Computed values

r2SCAN+rVV10 gives TaW4S (P4/nmm, #129) a density of 16.20 g cm⁻³, a formation energy with respect to competing phases of 124 meV atom⁻¹, a cohesive energy of 7.75 eV atom⁻¹ and a N(EF) of 0.44 per eV per atom.

HSE06 gives LiBaLaWO6 (I-4, #82) a volume of 13 Å^3/atom.

r²SCAN predicts that Rb5TlO4 (P-1, #2) (species: H2O) has an energy released on H2O uptake of 2.41 eV per molecule and a first-step gravimetric H2O capacity of 2.6 %.

r2SCAN+rVV10 gives Mn4Ni4Be2P (P4/nmm, #129) a density of 6.80 g cm⁻³, a formation energy with respect to competing phases of 65 meV atom⁻¹, a cohesive energy of 4.44 eV atom⁻¹ and a N(EF) of 0.38 per eV per atom.

In the lab, KF (Fm-3m) shows a bulk modulus of 31.8 GPa. r2SCAN+rVV10 gives KF (Fm-3m) (no spin) a bulk modulus B0 of 38 GPa.

In the lab, Bi2O3 (P21/c) shows a band gap of 2.8 eV (approximate). r2SCAN+D4 predicts that Bi2O3 (R-3c, #167) has a theoretical bandgap energy of 2.6 eV.

r²SCAN predicts that PdUO4 (P21/c, #14) (spin-restricted) has a density of 8.18 g cm⁻³ and a cohesive energy of 5.79 eV atom⁻¹.

HSE06 gives LiCoO2 (C2/m, #12) a theoretical bandgap energy of 1.5 eV.

r2SCAN+rVV10 predicts that GeSi3As (P-3m1, #164) has a volume of 22 Å^3/atom.

r2SCAN+rVV10 gives Sr3Os2Tc2O12 (P-4m2) a volume of 13 Å^3/atom.

optB86b-vdW gives 1T-RhTe2 a net magnetic moment μ of 0.0 μ_B/atom.

r²SCAN predicts that ScMnCo (Imma, #74) has a density of 5.85 g cm⁻³, a formation energy with respect to competing phases of -1 meV atom⁻¹, a cohesive energy of 4.23 eV atom⁻¹ and a N(EF) of 0.56 per eV per atom.